splitting of chemisorbed Ru(CH2CHCHCH) into a ruthenium adatom and adsorbed CH2CHCHCH on Ru(0001) by r2SCAN+rVV10//rev-vdW-DF2 (remark: the same calculation in rev-vdW-DF2 missed its lab check) → activation energy (E_a) relative to the adsorbed reactant state 0.60 eV